First-principles data

| compound | symmetry | theory | bare Drude plasma energy [eV] | minimum unscreened ħω_p over polarizations [eV] | lowest plasmon excitation energy [eV] | localized surface plasmon resonance quality factor −ε<sub>1</sub>/ε<sub>2</sub> at 633 nm | total solar absorptance of an opaque surface [%] | luminous transmittance T<sub>lum</sub> for a 10 nm thin film [%] |
|---|---|---|---|---|---|---|---|---|
| NiAuZn<sub>3</sub> | P2<sub>1</sub>/m | r²SCAN | 6.14 | 5.09 | 11.77 | 0.35 | 32 | 22 |